Computed values

r2SCAN meta-GGA run on low-density a-InGaZnO4 (ρ = 4.75 g/cm³), In atom (neighbours O at 2.09, 2.11, 2.14, 2.14 and 2.29 Å; nearest metal Ga at 3.08 Å; 3.05 Å from the defect) at an O vacancy holding two H (charge +1; as H2; the missing O was bonded to 1 Ga and 2 Zn; nearest metals Ga at 1.8 Å, Zn at 2.6 Å, Zn at 2.8 Å, In at 3.1 Å and Ga at 3.7 Å) (remark: not checked against measurements; a learned potential made the glass; the structure isn't a minimum in HSE06; this method's Ga and In couplings were 30 to 70% too small in two measured radicals; the isotropic part lacks core polarization; this form is never the stable one in HSE06) finished: ¹¹⁵In isotropic hyperfine coupling constant = -22.9 MHz, smallest-magnitude principal value of the ¹¹⁵In hyperfine tensor = -20.6 MHz, ¹¹⁵In hyperfine interaction along the principal axis of second-strongest coupling = -23.3 MHz, principal ¹¹⁵In hyperfine coupling constant of greatest magnitude = -24.8 MHz